Task: estimate the r2SCAN + T-matrix and Boltzmann transport result for vanadium at the In position in bixbyite indium oxide (Ia-3, cubic) (indium site of C2 point symmetry, charge q = +2, scattering from mobile carriers omitted, [defect] = 1 × 10²⁶ m⁻³, temperature 300 K, relaxation-time approx.) (remark: this method missed its lab check on dopants that give free carriers; the defect's scattering is probably a little low).
Answer: phonon frequency (below which 50% of the heat is carried) 1.3 THz and phonon mean free path (below which 50% of the heat is carried) 130 nm

Task: estimate the r2SCAN+rVV10 result for a ferroelectric Pca2_1 Hf0.5Zr0.5O2(001) film sandwiched between B-terminated ZrB2(0001) electrodes under short-circuit conditions (8 cation planes thick, ordered alloy, AlB2-type ZrB2 strained to fit the film, abrupt single-domain model, polarization counted from cubic fluorite, planes counted from the interface that the polarization points away from) (remark: not checked against measurements).
Answer: mean cation Bader charge in cation plane 1 2.54 e, mean cation Bader charge in cation plane 2 2.67 e, mean cation Bader charge in cation plane 3 2.67 e, mean cation Bader charge in cation plane 4 2.67 e, mean cation Bader charge in cation plane 5 2.67 e and mean cation Bader charge in cation plane 6 2.67 e

Q: What does B2GP-PLYP-D3(BJ)//ωB97X-D3(BJ) give for the gas-phase dissociative ionization e⁻ + InCl(NEt2) → InCl + NEt2⁺ (rearranged) + 2 e⁻ (remark: not checked against measurements)?
A: The thermochemical threshold energy at 0 K is 5.64 eV.

Q: What does ωB97X-D3(BJ) give for gaseous Zn(NCO)2⁺ (doublet, cation of: bis(isocyanato)zinc)?
A: The zero-point energy is 0.679 eV, the lowest harmonic wavenumber is 29 cm-1 and the highest harmonic wavenumber is 2345 cm-1.

Q: What does rev-vdW-DF2 give for loss of one Cl atom from adsorbed SiCl2CH3 to the surface, forming SiClCH3* and Cl*, on Si-terminated NiSi2(111) (remark: this method missed its lab check)?
A: The activation barrier from the adsorbed reactant is 0.86 eV.

Task: estimate the DFT-PBEsol result for layered hexagonal (held flat) AlN with Sc on 8.33% of the cation sites (clamped to the wurtzite phase's (0001) plane at +2% biaxial strain, one quasi-random Al44Sc4N48 cell) (remark: not checked against measurements).
Answer: energy relative to the wurtzite film 199.0 meV per formula unit

Q: What does DD-PBE0 on HSE06 geometries give for interstitial Re in diamond cubic Si (Fd-3m) (charge 0, spin 1/2, about D2 symmetry, nucleus: Si with 4 Si at 2.35 to 2.39 Å and 1 Re at 2.72 Å, 2.72 Å from the atom with the most spin, mean of 2 alike, the higher in isotropic coupling's size of 2 such) (remark: sensitive to the k-mesh)?
A: The net spin on the atom (in its Voronoi cell) is 0.012 electrons.

Q: What does r2SCAN+rVV10 give for the coincidence interface of Ir(111) with N-terminated TiN(111) (domain-matched at 16:13 surface unit cells, 13.9° twist, TiN carrying strains of 0.8% and 0.8%) (remark: not checked against measurements; an idealized interface)?
A: The work of cleaving inside the Ir, leaving its interfacial layer attached is 5.56 J/m².

Q: What does PBEsol ΔSCF on r2SCAN+rVV10 geometries give for a C atom (bonded to 3 H and C; C-C 1.52 Å; one of 2 alike) of intact adsorbed AlEt3 on bare Ru(0001) surface (coverage = 0.99/nm2) (remark: its lab check passed, but had no case like this; partly dissociated, with a bond stretched by over 18%)?
A: The core-level C 1s binding energy (from the Fermi level, calibrated to one measured line) is 284.29 eV.

Q: What does DFT-HSE06 give for interstitial H in zinc-blende CdTe (F-43m) (in its lowest form at each charge) (remark: not checked against measurements)?
A: The lowest principal value of the elastic dipole (positive if it expands the crystal) (charge -1, Fermi level at the valence band top) is -1.5 eV, the middle principal value of the elastic dipole (positive if it expands the crystal) (charge -1, Fermi level at the valence band top) is 0.3 eV and the highest principal value of the elastic dipole (positive if it expands the crystal) (charge -1, Fermi level at the valence band top) is 1.3 eV.

Q: What does r2SCAN ΔSCF on r2SCAN+rVV10 geometries give for an S atom (in SH; bonded to H, and to Hf of the surface) of reacted H2S (split into SH (on Hf) and H (on O)) on clean m-HfO2(-111) (coverage = 0.76/nm2) (remark: its lab check passed, but had no case like this; other products may be lower)?
A: The core-level S 2p3/2 binding energy (from the vacuum level of the adsorbate-free surface, calibrated to one measured line) is 166.77 eV.

Q: What does RPBE//rev-vdW-DF2 give for the reaction H2O* + Cl* → HCl* + OH* on Ni(111) (remark: not checked against measurements)?
A: The reaction energy (each species adsorbed separately) is 1.24 eV.

Task: estimate the B2GP-PLYP-D3(BJ)//ωB97X-D3(BJ) result for the gas-phase dissociative electron attachment e⁻ + Co(CO)(NO)(NCMe) → Co(NO)(NCMe)⁻ + CO (NCMe: acetonitrile) (remark: not checked against measurements).
Answer: thermochemical threshold energy at 0 K 0.49 eV

Q: What does vdW-DF2 give for NH2 adsorbed on bare NiAl(110) (coverage 1.08 per nm², intact) (remark: the same calculation in r2SCAN+rVV10 missed its lab check)?
A: The adsorption energy (negative if bound) is -2.63 eV.

Q: What does PBE0-D3(BJ)/SMD//B3LYP-D4 with no outer waters give for the formation of [Ni(NH2OH)3(H2O)3]²⁺ from [Ni(NH2OH)2(H2O)4]²⁺ and NH2OH in aqueous solution with release of H2O (ligand, in any protonation state: hydroxylamine) (remark: the same calculation in ωB97M-V/SMD missed its lab check; the method's mean absolute error on like measurements is 8.8 log units)?
A: The log10 of the binding constant at 25 °C is 3.0.

Q: What does optB88-vdW//r2SCAN+rVV10 give for the reaction SiH3Me → SiH2Me* + H* (opening one of the surface's Si-O bonds; SiH3Me = methylsilane) on dried amorphous SiO2, with strained, exposed Si and 1.4 free OH per nm² (1.45 nm² cell) (remark: r2SCAN+rVV10 missed its lab check on barriers; one patch of a glass that a learned potential made; the slab has a lower form)?
A: The activation barrier (from the adsorbed state) is 0.34 eV and the transition-state energy (relative to the separated reactants) is -0.21 eV.